| Crystal | Symmetry | Case | Functional | Plasma frequency ωp of the free electrons [eV] |
|---|---|---|---|---|
| Zr3HfMg2N6 | C2/m, No. 12 | wavelength: 555, thickness: 200 | PBEsol, from the optical spectrum | 4.98 |
| Ba2N (dibarium nitride) | I4/mcm, No. 140 | - | r2SCAN+rVV10, from the optical spectrum | 1.86 |
| TiNiPt2 | P4/mmm | wavelength: 633, thickness: 10 | r2SCAN, from the optical spectrum | 2.59 |
| Y5N3F4 | R-3m | - | r2SCAN+D4, from the optical spectrum | 3.88 |
| Sr2LaY2Se4I2 | R-3m | - | r2SCAN+rVV10, from the optical spectrum | 2.77 |
| Sr3LaCu2Al2O10 | P21 | wavelength: 555, thickness: 200 | r2SCAN, from the optical spectrum | 1.91 |
| Nb3ScO8 | P-4m2, No. 115 | - | r2SCAN, from the optical spectrum | 3.34 |
| PbRhMg5 | P4/mmm, No. 123 | - | r2SCAN, from the optical spectrum | 4.98 |
| HgBa | Pm-3m, No. 221 | - | r2SCAN+rVV10, from the optical spectrum | 5.13 |
| TiNb3S8 | P2/m | - | r2SCAN, from the optical spectrum | 2.82 |
| ReAlO4 | Cmmm, No. 65 | - | r2SCAN, from the optical spectrum | 1.05 |
| Hf2MgS4 | Fd-3m, No. 227 | - | r2SCAN, from the optical spectrum | 3.39 |
| Rb2Ba2O | P63/mmc | wavelength: 633, thickness: 10 | r2SCAN, from the optical spectrum | 1.79 |
| half-Heusler MgPtSb | F-43m | - | r2SCAN, from the optical spectrum | 6.26 |
| Rb3O | P6_3/mcm, No. 193 | - | r2SCAN, from the optical spectrum | 1.97 |
| SnBi3Ba4O12 | Im-3m, No. 229 | - | r2SCAN, from the optical spectrum | 2.79 |
| PtTe4 | R-3m, No. 166 | - | r2SCAN+rVV10, from the optical spectrum | 7.99 |
| Y2Ca3C10 | C2/m, No. 12 | - | r2SCAN, from the optical spectrum | 3.28 |
| Hf2LuCaN4 | R-3m, No. 166 | - | r2SCAN, from the optical spectrum | 4.51 |
| Zn3Cu2Li19Si8 | P-4, No. 81 | - | r2SCAN, from the optical spectrum | 4.56 |
| Bi2CaSr6F10 | Cmmm, No. 65 | - | r2SCAN, from the optical spectrum | 3.48 |
| Mo2V2LaBa3O12 | Pn-3m, No. 224 | wavelength: 555, thickness: 200 | r2SCAN, from the optical spectrum | 1.47 |
| Pd5Cu4La9O18 | P4/mmm, No. 123 | - | r2SCAN, from the optical spectrum | 4.13 |
| rutile-type rhodium dioxide | - | - | r2SCAN, from the optical spectrum | 3.11 |